Simulation summary

We ran ωB97M(2)//PBE0-D3(BJ) on the gas-phase reaction WH6 + H2O → WH5(OH) + H2 (remark: not checked against measurements; the reactants first form a complex; the barrier from the reactants' complex may be much higher) and found that its single-step enthalpy of the transition state relative to separated reactants at 298 K is -32.8 kJ/mol.
We ran ωB97M-V//ωB97X-D3(BJ) on Al(CH₃)₂Cl + CH₃ → Al(CH₂)(CH₃)Cl + CH₄ (abstraction, gas phase) (remark: this method missed its lab check on activation energies) and found that its enthalpy of the doublet transition state relative to the separated reactants at 298 K is 46.8 kJ/mol.
When the vapor-phase exchange reaction of MoOCl₃ with SiH₃N(CH₃)₂ yielding MoO(N(CH₃)₂)Cl₂ + SiH₃Cl is calculated with PBE0-D3(BJ)//ωB97X-D3(BJ) (remark: not checked against measurements), the enthalpy of the doublet transition state relative to the separated reactants at 298 K is -31.5 kJ/mol.
We ran ωB97M(2)//PBE0-D3(BJ) on the gas-phase reaction Si(OEt)4 + H2S → Si(OEt)3(SH) + EtOH (remark: not checked against measurements; the barrier from the reactants' complex may be much higher) and found that its single-step enthalpy of the transition state relative to separated reactants at 298 K is 124.9 kJ/mol.